First-principles data

Ti3Ir2Ga3 (space group P-62m) | DFT-HSE06 | ΔEf: -0.79 eV per atom
Sr2Ca2Mg2P2BiSb (space group Cm) | OFR2 | ΔEf: -1.04 eV per atom
CrGe2 (space group I4/mmm) | LAK | ΔEf: 0.37 eV per atom
Cs4SSe (space group R-3m) | DFT-PBEsol | ΔEf: -1.09 eV per atom
PbSi8C (space group R3m) | r2SCAN+SOC | ΔEf: 0.37 eV per atom
La2ZnGe (space group Fm-3m) | DFT-r2SCAN | ΔEf: -0.59 eV per atom
LuVS4 (space group C2/c) | SevenNet-0 (machine-learned potential) | ΔEf: -1.12 eV per atom
Cd3MgS2Se2 (space group P3m1) | DFT-r2SCAN | ΔEf: -0.97 eV per atom
BaSr2Si6 (space group R-3) | PET-OMAD-S (machine-learned potential) | ΔEf: -0.41 eV per atom
NiSn2 (space group Fm-3m) | DFT-HSE06 (remark: doubtful: it includes the strain energy of another functional's geometry) | ΔEf: -0.19 eV per atom
LiTaO3 (lithium tantalate) (space group P-1) | DFT (LDA) (remark: doubtful: it includes the strain energy of another functional's geometry) | ΔEf: -2.97 eV per atom [measured: LiTaO3 (hexagonal, R3c): formation enthalpy -2.9418 eV/atom (298 K)]
Hg4SSeTe2 (space group Amm2) | PET-OMat-S (machine-learned potential) | ΔEf: -0.14 eV per atom